DFT results

PBE0-D3(BJ)//ωB97X-D3(BJ) run on the gas-phase dissociative ionization e⁻ + OsCl → Os⁺ + Cl + 2 e⁻ (remark: not checked against measurements; includes a large, rough spin-orbit shift) finished: thermochemical threshold at 0 K = 11.91 eV
CCSD(T)//ωB97X-D3(BJ) run on the gas-phase dissociative electron attachment e⁻ + MoF2Cl3 → MoF2Cl2⁻ + Cl (remark: not checked against measurements; a large triples correction) finished: thermochemical threshold at 0 K = -0.37 eV
r2SCAN-D4//ωB97X-D3(BJ) run on polar dissociation of an isolated ZrOCl molecule to ZrCl⁺ and O⁻ by electron impact (remark: not checked against measurements) finished: thermochemical threshold at 0 K = 13.00 eV
ωB97M-V//ωB97X-D3(BJ) run on dissociative electron ionisation of an isolated GaOF molecule giving neutral GaO, F⁺ and 2 outgoing electrons (remark: not checked against measurements) finished: thermochemical threshold at 0 K = 22.00 eV
PBE0-D3(BJ)//ωB97X-D3(BJ) run on gas-phase electron-impact dissociative ionization RhH(CO) + e⁻ → CO⁺ + RhH + 2e⁻ (remark: not checked against measurements) finished: thermochemical threshold at 0 K = 16.07 eV
PBE0-D3(BJ)//ωB97X-D3(BJ) run on gas-phase dissociative electron attachment e⁻ + SbCl2(NHMe) → SbCl(NHMe)⁻ + Cl (remark: not checked against measurements) finished: thermochemical threshold at 0 K = 2.05 eV
CCSD(T)//ωB97X-D3(BJ) run on loss of H⁻ from MoH5 on gas-phase electron attachment to leave neutral MoH4 (remark: not checked against measurements) finished: thermochemical threshold at 0 K = 1.44 eV
ωB97M-V//ωB97X-D3(BJ) run on loss of O⁻ from NCO on gas-phase electron attachment to leave neutral CN, parent molecule: the neutral radical of the isocyanato ligand (remark: not checked against measurements; unsure, as CCSD(T) disagrees) finished: thermochemical threshold at 0 K = 4.69 eV